Calculations on a shorted capacitor of polar (Pca21) Hf0.5Zr0.5O2 (111) between Pt(111) electrodes (6 cation planes thick, ordered alloy, fcc Pt strained to fit the film, abrupt single-domain model, polarization counted from cubic fluorite, with 1 O added for each outermost cation at its top interface) with PBEsol on r2SCAN+rVV10 geometries (remark: not checked against measurements; an electrode reconstructed; an energy is sensitive to the k-mesh) yield an areal energy difference ΔE/A (polarised up minus polarised down) of -0.30 J/m². Calculations on a shorted capacitor of tetragonal (P4mm) PbZr0.5Ti0.5O3 (001) between Ni(001) electrodes (16 cation planes thick, ending in (Zr,Ti)O2 below and PbO above, ordered alloy, fcc Ni strained to fit the film, single domain) with RPBE on r2SCAN+rVV10 geometries (remark: not checked against measurements; an interface reacted) yield an areal energy difference ΔE/A (polarised up minus polarised down) of -0.97 J/m².